Q: What does r²SCAN+rVV10 give for Co4Al2InGe in Pmmm?
A: The density of states within about 0.4 eV of the Fermi level is 0.401 states/eV per atom, the spin polarisation near the Fermi level is 14.94 % and the largest spin moment on one atom is 0.913 μB.

Task: estimate the HSE06 result for Ti4AlSb in P-1.
Answer: density of states within about 0.4 eV of the Fermi level 0.592 states/eV per atom

Task: estimate the MS0 result for Ru5RhAl6 in P4/mmm.
Answer: density of states within about 0.4 eV of the Fermi level 0.633 states/eV per atom

Task: estimate the rVV10 result for Mo4Se7S in Cm (on the lattice of Zr4Se7S).
Answer: density of states within about 0.4 eV of the Fermi level 0.808 states/eV per atom, spin polarisation near the Fermi level 3.43 % and largest spin moment on one atom 0.214 μB

Task: estimate the r²SCAN+SOC result for HfPt in P4/nmm.
Answer: density of states within about 0.4 eV of the Fermi level 0.715 states/eV per atom

Q: What does vdW-DF-cx give for B1 GaP?
A: The density of states within about 0.4 eV of the Fermi level is 0.476 states/eV per atom.

Q: What does rMS-RPBEl give for PbTe2 in I4/mcm?
A: The density of states within about 0.4 eV of the Fermi level is 0.177 states/eV per atom.

Q: What does HSE06 give for Y6In2GaP3 in C2/m?
A: The density of states within about 0.4 eV of the Fermi level is 0.379 states/eV per atom, the shear modulus (Hill average) is 38.47 GPa, the Young's modulus (Hill average) is 96.28 GPa, the highest zone-centre vibration of the computed cell is 311.9 cm⁻¹, the energy of mixing from Y2InP and Y2GaP in the R-3m structure is 9.968 meV/atom and the Poisson's ratio (Hill average) is 0.252.

Q: What does GGA-PBEsol give for AuSb2 in Pnnm?
A: The density of states within about 0.4 eV of the Fermi level is 0.419 states/eV per atom and the highest zone-centre vibration of the computed cell is 165.9 cm⁻¹.

Q: What does r²SCAN+D3(BJ)-ATM give for ZrWSn2Se8 in C2/m?
A: The density of states within about 0.4 eV of the Fermi level is 0.417 states/eV per atom.

Task: estimate the r²SCAN+rVV10 result for VB2 in P63/mmc.
Answer: density of states within about 0.4 eV of the Fermi level 0.208 states/eV per atom

Task: estimate the HSE06 result for Ti4MoWAl6 in C2/m.
Answer: density of states within about 0.4 eV of the Fermi level 0.480 states/eV per atom, shear modulus (Hill average) 62.41 GPa, Young's modulus (Hill average) 163.4 GPa, highest zone-centre vibration of the computed cell 357.0 cm⁻¹, energy of mixing from Ti2MoAl3 and Ti2WAl3 in the Cmmm structure 0.277 meV/atom and Poisson's ratio (Hill average) 0.309